Relaxed structures from a DFT study of Cr on Ge's site at the 30° Shockley partial in Ge (Fd-3m)

They can include metastable forms and reference structures, such as a clean host or a free molecule. Learned potentials proposed many of the starting structures, and made any amorphous part.

The defect in the dipole's cell (CrGe575, net moment 2 μB), relaxed in r2SCAN:
576
Lattice="21.4749 -19.7064 0.976 20.3655 19.7064 -0.8394 0 0 16.0607" pbc="T T T"
Ge 12.515 9.425 -0.337
Ge 28.777 10.241 -0.274
Ge 17.225 6.146 -0.161
Ge 26.501 6.956 -0.182
Ge 26.475 9.406 -0.195
Ge 14.853 10.24 -0.214
Ge 14.878 12.711 -0.19
Ge 17.279 3.687 -0.092
Ge 24.253 3.684 -0.071
Ge 24.193 6.137 -0.132
Ge 19.547 6.959 -0.131
Ge 19.526 9.417 -0.147
Ge 21.847 10.233 -0.143
Ge 21.853 12.691 -0.114
Ge 17.22 13.518 -0.124
Ge 24.169 13.511 -0.141
Ge 24.205 15.968 -0.075
Ge 21.947 2.859 -0.047
Ge 17.279 15.979 -0.046
Ge 19.62 16.808 -0.022
Ge 19.745 -0.417 0.088
Ge 15.199 0.404 0.073
Ge 22.043 0.404 0.065
Ge 12.934 -0.431 0.153
Ge 12.97 -2.903 0.286
Ge 26.892 -2.86 0.269
Ge 29.329 -6.946 0.426
Ge 10.748 -6.306 0.459
Ge 31.663 -6.086 0.528
Ge 10.741 -3.899 0.459
Ge 31.665 -3.587 0.467
Ge 8.413 -7.031 0.588
Ge 6.142 -2.898 0.703
Ge 34.032 -2.814 0.876
Ge 6.203 -0.411 0.878
Ge 3.946 0.427 0.976
Ge 41.292 -0.425 1.11
Ge 39.007 0.419 1.171
Ge 4.235 2.885 1.202
Ge 34.239 -0.354 1.349
Ge 6.604 3.687 1.282
Ge 34.627 3.774 1.449
Ge 6.65 6.155 1.368
Ge 34.597 6.212 1.533
Ge 32.324 3.068 1.63
Ge 8.999 6.941 1.58
Ge 11.347 10.273 1.641
Ge 13.713 6.137 1.748
Ge 29.983 6.982 1.698
Ge 29.952 9.429 1.702
Ge 9.6 -0.656 1.794
Ge 11.435 2.809 1.753
Ge 13.755 3.671 1.833
Ge 27.68 6.148 1.811
Ge 16.041 6.961 1.829
Ge 16.029 9.426 1.808
Ge 25.316 10.223 1.822
Ge 25.314 12.673 1.846
Ge 18.459 2.862 1.94
Ge 25.436 2.865 1.937
Ge 20.772 3.68 1.946
Ge 27.744 3.695 1.89
Ge 20.715 6.136 1.886
Ge 23.029 6.953 1.875
Ge 23.004 9.407 1.86
Ge 18.359 10.238 1.856
Ge 18.374 12.7 1.887
Ge 20.701 13.517 1.903
Ge 30.082 -0.376 2.032
Ge 25.551 0.407 2.021
Ge 20.752 15.976 1.978
Ge 23.075 16.805 1.957
Ge 16.286 -0.421 2.135
Ge 23.25 -0.417 2.062
Ge 11.748 0.382 2.133
Ge 18.585 0.407 2.093
Ge 18.767 -16.814 2.189
Ge 21.09 -15.986 2.17
Ge 21.142 -13.526 2.245
Ge 21.068 -3.69 2.209
Ge 16.421 -2.877 2.225
Ge 23.381 -2.872 2.214
Ge 16.536 -12.681 2.298
Ge 23.468 -12.708 2.262
Ge 16.53 -10.233 2.328
Ge 23.483 -10.246 2.295
Ge 18.841 -9.417 2.29
Ge 25.813 -9.431 2.343
Ge 18.814 -6.963 2.278
Ge 25.801 -6.967 2.323
Ge 14.173 -6.168 2.345
Ge 21.127 -6.146 2.267
Ge 14.129 -3.713 2.291
Ge 28.089 -3.675 2.321
Ge 28.13 -6.142 2.404
Ge 9.582 -3.013 2.433
Ge 30.41 -2.805 2.401
Ge 32.21 0.72 2.36
Ge 30.494 -10.277 2.511
Ge 11.897 -9.466 2.454
Ge 11.882 -7.026 2.479
Ge 32.841 -6.946 2.572
Ge 7.256 -6.222 2.612
Ge 7.277 -3.782 2.655
Ge 35.187 -6.153 2.78
Ge 7.578 0.373 2.802
Ge 35.231 -3.682 2.865
Ge 37.604 -2.893 2.945
Ge 2.83 -0.428 2.977
Ge 0.546 0.416 3.037
Ge 37.883 -0.435 3.17
Ge 35.627 0.41 3.27
Ge 7.803 2.822 3.271
Ge 35.698 2.892 3.438
Cr 31.12 3.724 3.648
Ge 10.177 6.081 3.624
Ge 33.417 6.992 3.558
Ge 10.173 3.584 3.686
Ge 31.113 6.152 3.692
Ge 12.512 6.94 3.726
Ge 12.515 9.426 3.679
Ge 28.792 10.228 3.732
Ge 26.512 6.959 3.825
Ge 26.481 9.411 3.817
Ge 14.851 10.246 3.801
Ge 14.87 12.72 3.828
Ge 28.856 2.848 3.925
Ge 14.95 2.853 3.885
Ge 17.272 3.679 3.925
Ge 24.258 3.682 3.937
Ge 17.218 6.14 3.855
Ge 24.203 6.138 3.88
Ge 19.542 6.956 3.883
Ge 19.525 9.415 3.866
Ge 21.846 10.233 3.87
Ge 21.86 12.693 3.898
Ge 17.212 13.521 3.898
Ge 24.179 13.512 3.87
Ge 24.225 15.971 3.934
Ge 28.86 0.391 4.008
Ge 21.953 2.86 3.962
Ge 17.265 15.982 3.979
Ge 19.604 16.808 4
Ge 19.792 -0.415 4.09
Ge 26.606 -0.445 4.086
Ge 15.073 0.4 4.122
Ge 22.091 0.405 4.068
Ge 22.222 -16.818 4.169
Ge 17.636 -15.975 4.223
Ge 24.562 -15.988 4.194
Ge 17.593 -3.697 4.232
Ge 24.55 -3.708 4.247
Ge 19.896 -2.871 4.205
Ge 12.766 -0.457 4.232
Ge 17.673 -13.519 4.289
Ge 24.622 -13.526 4.273
Ge 19.989 -12.702 4.262
Ge 26.962 -12.715 4.341
Ge 19.994 -10.244 4.294
Ge 15.366 -9.43 4.347
Ge 22.314 -9.43 4.299
Ge 15.344 -6.977 4.34
Ge 22.289 -6.973 4.285
Ge 17.65 -6.152 4.287
Ge 24.611 -6.163 4.315
Ge 12.971 -2.905 4.308
Ge 26.865 -2.884 4.29
Ge 13.066 -10.277 4.427
Ge 26.987 -10.244 4.366
Ge 29.334 -6.946 4.44
Ge 29.326 -9.43 4.489
Ge 10.7 -6.178 4.483
Ge 31.672 -6.09 4.539
Ge 10.684 -3.714 4.49
Ge 31.684 -3.595 4.474
Ge 8.408 -7.029 4.6
Ge 6.185 -2.928 4.707
Ge 6.4 -0.461 4.823
Ge 34.065 -2.835 4.871
Ge 4.099 0.406 4.94
Ge 32.278 0.704 4.942
Ge 34.418 -0.392 5.247
Ge 41.223 -0.425 5.169
Ge 38.937 0.418 5.24
Ge 4.257 2.876 5.205
Ge 6.618 3.678 5.276
Ge 6.66 6.149 5.372
Ge 34.584 3.785 5.467
Ge 34.594 6.221 5.54
Ge 9.004 6.94 5.59
Ge 32.27 3.05 5.661
Ge 29.969 6.986 5.712
Ge 29.947 9.431 5.729
Ge 11.347 10.274 5.657
Ge 11.405 2.792 5.783
Ge 13.702 6.125 5.767
Ge 27.667 6.149 5.831
Ge 16.034 6.952 5.845
Ge 16.027 9.419 5.819
Ge 25.315 10.22 5.834
Ge 30.246 -0.359 5.924
Ge 13.738 3.653 5.853
Ge 27.681 3.696 5.892
Ge 20.716 6.137 5.897
Ge 23.029 6.952 5.885
Ge 23.003 9.407 5.873
Ge 18.359 10.232 5.87
Ge 18.379 12.694 5.898
Ge 25.308 12.67 5.865
Ge 20.706 13.515 5.914
Ge 18.464 2.863 5.952
Ge 25.392 2.861 5.967
Ge 20.775 3.681 5.957
Ge 20.76 15.975 5.984
Ge 23.086 16.806 5.962
Ge 16.323 -0.423 6.1
Ge 23.216 -0.422 6.114
Ge 18.613 0.408 6.075
Ge 25.505 0.406 6.091
Ge 18.755 -16.815 6.213
Ge 21.081 -15.984 6.192
Ge 21.063 -3.693 6.228
Ge 16.425 -2.879 6.232
Ge 23.373 -2.876 6.234
Ge 21.136 -13.525 6.264
Ge 16.536 -12.681 6.312
Ge 23.463 -12.702 6.281
Ge 16.528 -10.233 6.345
Ge 23.483 -10.241 6.311
Ge 18.839 -9.418 6.307
Ge 18.811 -6.965 6.299
Ge 25.807 -6.96 6.338
Ge 21.123 -6.149 6.286
Ge 14.134 -3.717 6.311
Ge 28.103 -3.661 6.334
Ge 11.574 0.355 6.256
Ge 11.896 -9.474 6.438
Ge 25.814 -9.426 6.361
Ge 11.886 -7.035 6.44
Ge 14.177 -6.172 6.353
Ge 28.139 -6.133 6.417
Ge 30.437 -2.793 6.399
Ge 30.495 -10.279 6.525
Ge 32.837 -6.944 6.592
Ge 7.248 -6.228 6.631
Ge 9.549 -3.002 6.581
Ge 7.255 -3.791 6.703
Ge 35.18 -6.149 6.804
Ge 35.22 -3.675 6.897
Ge 2.898 -0.425 6.933
Ge 7.392 0.411 6.926
Ge 37.583 -2.882 6.972
Ge 0.612 0.417 7.005
Ge 37.735 -0.412 7.233
Ge 9.529 -0.65 7.256
Ge 35.431 0.455 7.35
Ge 7.767 2.845 7.304
Ge 35.655 2.918 7.465
Ge 10.169 6.085 7.643
Ge 33.431 7.011 7.575
Ge 10.156 3.591 7.707
Ge 31.147 3.722 7.737
Ge 31.131 6.178 7.703
Ge 12.507 6.94 7.743
Ge 12.515 9.425 7.693
Ge 28.775 10.242 7.742
Ge 26.496 6.958 7.841
Ge 26.473 9.408 7.832
Ge 14.854 10.24 7.814
Ge 14.879 12.711 7.836
Ge 14.965 2.853 7.897
Ge 28.863 2.896 7.889
Ge 17.279 3.688 7.938
Ge 17.225 6.146 7.869
Ge 24.189 6.137 7.897
Ge 19.547 6.959 7.898
Ge 19.526 9.417 7.882
Ge 21.847 10.233 7.885
Ge 21.853 12.692 7.915
Ge 17.22 13.518 7.905
Ge 24.169 13.511 7.887
Ge 29.065 0.449 7.955
Ge 21.933 2.858 7.985
Ge 24.233 3.684 7.964
Ge 17.279 15.98 7.983
Ge 24.205 15.968 7.954
Ge 19.62 16.808 8.007
Ge 19.742 -0.418 8.12
Ge 26.76 -0.411 8.067
Ge 15.199 0.404 8.104
Ge 22.039 0.403 8.099
Ge 22.237 -16.818 8.176
Ge 17.616 -15.98 8.241
Ge 24.576 -15.99 8.197
Ge 19.887 -2.873 8.223
Ge 12.934 -0.432 8.183
Ge 17.665 -13.522 8.308
Ge 24.629 -13.528 8.281
Ge 19.983 -12.703 8.28
Ge 19.995 -10.244 8.31
Ge 22.316 -9.425 8.315
Ge 22.299 -6.966 8.3
Ge 17.639 -6.15 8.305
Ge 24.621 -6.149 8.329
Ge 17.585 -3.694 8.25
Ge 24.567 -3.69 8.26
Ge 12.97 -2.903 8.316
Ge 26.888 -2.863 8.301
Ge 26.969 -12.723 8.35
Ge 26.989 -10.251 8.379
Ge 13.051 -10.248 8.445
Ge 15.361 -9.429 8.364
Ge 15.334 -6.978 8.359
Ge 29.326 -9.433 8.503
Ge 29.329 -6.948 8.457
Ge 10.748 -6.307 8.487
Ge 10.741 -3.899 8.487
Ge 31.666 -3.589 8.496
Ge 8.412 -7.031 8.609
Ge 31.663 -6.087 8.557
Ge 6.141 -2.898 8.731
Ge 34.037 -2.828 8.907
Ge 6.203 -0.412 8.907
Ge 3.947 0.426 9.005
Ge 41.292 -0.425 9.138
Ge 39.007 0.418 9.197
Ge 4.236 2.885 9.23
Ge 6.605 3.686 9.311
Ge 34.259 -0.38 9.375
Ge 6.65 6.154 9.398
Ge 34.565 3.774 9.518
Ge 34.585 6.212 9.564
Ge 8.999 6.94 9.61
Ge 29.954 7.021 9.706
Ge 29.942 9.456 9.727
Ge 11.348 10.272 9.671
Ge 9.6 -0.656 9.823
Ge 11.436 2.809 9.783
Ge 32.264 3.002 9.767
Ge 13.713 6.138 9.778
Ge 27.666 6.157 9.84
Ge 16.029 9.426 9.837
Ge 25.316 10.224 9.85
Ge 13.756 3.671 9.863
Ge 27.707 3.703 9.903
Ge 20.713 6.137 9.916
Ge 16.041 6.961 9.859
Ge 23.027 6.954 9.905
Ge 23.003 9.409 9.89
Ge 18.359 10.238 9.886
Ge 18.374 12.7 9.917
Ge 25.314 12.674 9.874
Ge 20.702 13.517 9.933
Ge 18.456 2.863 9.972
Ge 25.415 2.867 9.966
Ge 20.767 3.681 9.98
Ge 20.753 15.976 10.007
Ge 23.076 16.804 9.987
Ge 23.251 -0.418 10.095
Ge 30.086 -0.391 10.05
Ge 18.584 0.408 10.125
Ge 25.549 0.411 10.055
Ge 18.768 -16.816 10.217
Ge 21.091 -15.985 10.198
Ge 21.068 -3.69 10.24
Ge 23.38 -2.872 10.246
Ge 16.285 -0.42 10.165
Ge 11.748 0.381 10.163
Ge 21.142 -13.527 10.275
Ge 16.528 -12.686 10.332
Ge 23.468 -12.708 10.292
Ge 23.483 -10.247 10.325
Ge 18.838 -9.419 10.321
Ge 18.814 -6.965 10.309
Ge 21.126 -6.146 10.298
Ge 14.128 -3.711 10.322
Ge 16.421 -2.876 10.256
Ge 16.527 -10.236 10.36
Ge 25.812 -9.432 10.374
Ge 25.799 -6.968 10.354
Ge 14.173 -6.165 10.376
Ge 28.128 -6.145 10.436
Ge 28.085 -3.679 10.352
Ge 30.404 -2.818 10.43
Ge 32.237 0.642 10.387
Ge 30.494 -10.279 10.541
Ge 11.897 -9.46 10.484
Ge 11.882 -7.022 10.509
Ge 9.582 -3.013 10.462
Ge 32.842 -6.947 10.601
Ge 7.256 -6.222 10.638
Ge 7.277 -3.783 10.682
Ge 35.191 -6.162 10.811
Ge 7.578 0.372 10.832
Ge 35.238 -3.694 10.896
Ge 37.607 -2.895 10.975
Ge 2.831 -0.429 11.006
Ge 0.547 0.415 11.066
Ge 37.893 -0.436 11.199
Ge 35.637 0.402 11.297
Ge 7.802 2.821 11.301
Ge 35.706 2.888 11.466
Ge 33.432 7.014 11.593
Ge 10.174 3.583 11.716
Ge 31.096 3.895 11.719
Ge 10.177 6.08 11.655
Ge 31.093 6.299 11.721
Ge 12.515 9.425 11.71
Ge 12.512 6.94 11.757
Ge 26.479 9.418 11.848
Ge 14.852 10.244 11.833
Ge 28.787 10.242 11.764
Ge 14.95 2.854 11.917
Ge 28.871 2.894 11.905
Ge 17.218 6.141 11.886
Ge 24.2 6.14 11.911
Ge 19.542 6.956 11.915
Ge 26.505 6.967 11.857
Ge 19.526 9.416 11.897
Ge 21.847 10.233 11.901
Ge 14.872 12.717 11.861
Ge 21.86 12.693 11.929
Ge 17.213 13.519 11.928
Ge 24.18 13.511 11.901
Ge 28.906 0.423 12.033
Ge 21.95 2.862 11.996
Ge 17.272 3.681 11.958
Ge 24.253 3.685 11.971
Ge 17.266 15.981 12.01
Ge 24.226 15.97 11.964
Ge 19.606 16.807 12.03
Ge 19.794 -0.414 12.121
Ge 26.641 -0.412 12.114
Ge 22.092 0.408 12.1
Ge 22.227 -16.819 12.195
Ge 17.642 -15.977 12.249
Ge 24.565 -15.988 12.222
Ge 19.897 -2.869 12.236
Ge 15.073 0.401 12.153
Ge 17.675 -13.52 12.319
Ge 24.623 -13.527 12.303
Ge 19.991 -12.701 12.292
Ge 19.996 -10.242 12.325
Ge 22.316 -9.426 12.329
Ge 22.294 -6.967 12.315
Ge 24.616 -6.153 12.345
Ge 17.652 -6.149 12.317
Ge 17.595 -3.695 12.263
Ge 24.561 -3.695 12.277
Ge 12.971 -2.903 12.338
Ge 26.875 -2.861 12.318
Ge 12.766 -0.456 12.262
Ge 26.962 -12.715 12.371
Ge 26.988 -10.245 12.396
Ge 15.369 -9.421 12.378
Ge 15.346 -6.972 12.37
Ge 13.069 -10.262 12.459
Ge 29.327 -9.431 12.519
Ge 29.335 -6.947 12.47
Ge 10.7 -6.174 12.514
Ge 10.683 -3.712 12.521
Ge 31.686 -3.598 12.505
Ge 8.406 -7.019 12.631
Ge 31.673 -6.092 12.569
Ge 6.186 -2.931 12.738
Ge 34.076 -2.852 12.902
Ge 6.4 -0.463 12.854
Ge 4.098 0.405 12.97
Ge 32.312 0.635 12.951
Ge 41.228 -0.427 13.2
Ge 4.257 2.874 13.235
Ge 34.451 -0.419 13.281
Ge 38.942 0.415 13.272
Ge 6.618 3.677 13.307
Ge 6.659 6.148 13.402
Ge 34.596 3.782 13.492
Ge 32.302 2.992 13.6
Ge 34.596 6.218 13.573
Ge 9.004 6.939 13.62
Ge 11.346 10.274 13.688
Ge 11.404 2.791 13.814
Ge 13.702 6.125 13.798
Ge 29.953 7.025 13.766
Ge 29.943 9.459 13.766
Ge 13.737 3.653 13.884
Ge 27.71 3.706 13.913
Ge 20.717 6.138 13.929
Ge 27.664 6.159 13.862
Ge 16.034 6.952 13.876
Ge 23.03 6.953 13.918
Ge 16.027 9.419 13.852
Ge 23.003 9.407 13.905
Ge 18.359 10.232 13.901
Ge 25.315 10.221 13.869
Ge 18.379 12.694 13.929
Ge 25.309 12.67 13.898
Ge 20.707 13.515 13.945
Ge 30.267 -0.363 13.961
Ge 18.465 2.864 13.984
Ge 25.417 2.87 13.988
Ge 20.777 3.682 13.991
Ge 20.761 15.974 14.015
Ge 23.087 16.806 13.993
Ge 16.324 -0.421 14.13
Ge 23.226 -0.417 14.142
Ge 18.613 0.409 14.105
Ge 25.515 0.414 14.118
Ge 18.771 -16.818 14.233
Ge 21.092 -15.984 14.217
Ge 21.139 -13.524 14.292
Ge 16.537 -12.681 14.34
Ge 23.465 -12.701 14.31
Ge 23.484 -10.24 14.341
Ge 18.84 -9.417 14.337
Ge 18.813 -6.963 14.328
Ge 21.125 -6.146 14.317
Ge 14.135 -3.714 14.342
Ge 21.066 -3.69 14.258
Ge 16.426 -2.877 14.262
Ge 23.377 -2.872 14.263
Ge 11.574 0.355 14.287
Ge 16.53 -10.232 14.374
Ge 25.815 -9.425 14.391
Ge 25.808 -6.959 14.368
Ge 14.179 -6.167 14.383
Ge 28.139 -6.132 14.446
Ge 28.104 -3.66 14.361
Ge 30.437 -2.799 14.429
Ge 11.899 -9.464 14.472
Ge 11.887 -7.028 14.472
Ge 30.495 -10.28 14.555
Ge 32.837 -6.945 14.623
Ge 9.549 -3.002 14.613
Ge 7.249 -6.228 14.667
Ge 7.255 -3.791 14.736
Ge 35.181 -6.152 14.839
Ge 35.221 -3.68 14.934
Ge 37.585 -2.885 15.003
Ge 2.898 -0.426 14.965
Ge 0.612 0.416 15.037
Ge 7.391 0.41 14.957
Ge 9.528 -0.65 15.288
Ge 37.744 -0.416 15.267
Ge 7.765 2.844 15.335
Ge 35.442 0.45 15.384
Ge 35.696 2.912 15.464
Ge 33.436 7.01 15.606
Ge 10.154 3.591 15.738
Ge 31.17 3.712 15.673
Ge 10.168 6.085 15.674
Ge 31.138 6.171 15.72
Ge 12.506 6.94 15.774
Ge 14.965 2.853 15.928
Ge 28.884 2.9 15.914
Ge 29.076 0.452 15.986
Ge 26.768 -0.408 16.094
Ge 22.238 -16.818 16.207
Ge 24.576 -15.99 16.228
Ge 17.644 -15.978 16.259
Ge 17.671 -13.52 16.334
Ge 24.629 -13.528 16.311
Ge 19.988 -12.701 16.309
Ge 19.998 -10.242 16.34
Ge 22.318 -9.423 16.345
Ge 22.3 -6.964 16.33
Ge 17.64 -6.149 16.334
Ge 17.586 -3.693 16.28
Ge 24.57 -3.687 16.29
Ge 19.888 -2.871 16.252
Ge 26.969 -12.723 16.38
Ge 26.989 -10.25 16.409
Ge 15.363 -9.427 16.393
Ge 15.335 -6.977 16.388
Ge 24.623 -6.147 16.358
Ge 13.054 -10.249 16.475
Ge 29.326 -9.432 16.533
